First-principles data

Calculations on the initial uptake of bis(cyclopentadienyl)ruthenium with no inhibitor on Si(100)-(2×1), with one NH2 and one H on each dimer, and every NH2 on the same side of the row versus amorphous SiO2 with 4.1 OH per nm² (precursor at 10 Pa) with transition-state theory on ωB97M-V//r2SCAN+rVV10 (no better than guessing on published processes) (remark: r2SCAN+rVV10 missed its lab check on sticking probabilities; first steps on ideal surfaces, not a film's selectivity; one patch of a glass that a learned potential made; the slab has a lower form; this approach missed its lab check on selectivity; uptake on nitrided Si may be too high) yield a log10 of the uptake rate on nitrided Si over that on SiO2 (150 °C) of -9.3, a log10 of the uptake rate on nitrided Si over that on SiO2 (250 °C) of -8.2 and a log10 of the uptake rate on nitrided Si over that on SiO2 (350 °C) of -7.3.